Simulation summary

[BSE on r2SCAN] fluoranil (space group P2_1/c, No. 14): linear dichroism of the C K edge = 9.40 Mb, depth of the C K edge's first peak under the conduction band by the Bethe-Salpeter equation = 3.9 eV
[BSE on r2SCAN] C2 Cd1 K2 O6 (space group R-3m, No. 166): linear dichroism of the C K edge = 25.40 Mb, depth of the C K edge's first peak under the conduction band by the Bethe-Salpeter equation = 3.9 eV
[BSE on r2SCAN] ZnCN2 (space group I-42d): linear dichroism of the C K edge = 16.00 Mb, depth of the C K edge's first peak under the conduction band by the Bethe-Salpeter equation = 3.0 eV
[BSE on r2SCAN] C1 N2 O1 Sr2 (space group R-3m, No. 166): linear dichroism of the C K edge = 20.60 Mb, depth of the C K edge's first peak under the conduction band by the Bethe-Salpeter equation = 3.1 eV